γ-HTi (P4_2/mmc, No. 131), r2SCAN-relaxed structure; PBEsol (remark: the lattice has imaginary phonons at 295 K in one or more functionals); a-axis ρ₀λ figure of merit in the constant-mean-free-path approximation: 21.6 ×10⁻¹⁶ Ω m²; (ρ₀λ)_c, constant mean free path: 7.98 ×10⁻¹⁶ Ω m²; resistivity scaling figure of merit ρλ (constant-λ approximation, from orientation-averaged σ): 13.8 ×10⁻¹⁶ Ω m²